Simulation summary

| formula | space group | system | functional | remark | result |
|---|---|---|---|---|---|
| alpha-germanium monotelluride | R3m | As_Ge defect | DD-RSH-CAM | this charge state isn't settled | closest arsenic–tellurium distance, charge state -1 2.82 Å; off-center displacement of As (charge state -1) 0.13 Å |
| 2H-molybdenum(IV) telluride | P6₃/mmc | As_Mo defect | HSE06 | - | closest arsenic–tellurium distance, charge state +1 2.68 Å; off-center displacement of As (charge state +1) 1.01 Å; closest arsenic–tellurium distance, charge state 0 2.68 Å; off-center displacement of As (charge state 0) 0.97 Å; closest arsenic–tellurium distance, charge state -1 2.68 Å; off-center displacement of As (charge state -1) 0.95 Å |